* Cr1 V3 W1(001) surface (C2/m), 11.7 Å thick: HSE06 (remark: doubtful: it includes the strain energy of another functional's geometry) surface energy 3.06 J/m²